Calculated properties

## OsSi (osmium monosilicide) in Pm-3m, #221, freestanding 1.46-nm-thick (110)-oriented thin film, 7 atomic layers thick, [001] transport at 300 K, states projected onto atom-centered spheres
DFT (r2SCAN) results
G_layer/G_total (ballistic, layer 7 from the top, Os/Si): 25.6 %